KAu8Ga14 (P-3m1), metal: K, role: anode by r²SCAN+rVV10 => V_avg (vs. K, lower cutoff 0.05 V) 0.35 V, gravimetric K capacity (0.05 V lower cut-off) 132 mAh/g, ΔV/V (K half-cell, discharged to 0.05 V) 106 %